crystal; space group; theory; remark; result
Sc2PCl2Br; P2/m; rev-vdW-DF2; doubtful; harmonic mean of the directional hole effective masses 2.493 m₀
InAlO3; I4/mcm; GW (G0W0@PBE); -; theoretical VBM–CBM gap 1.63 eV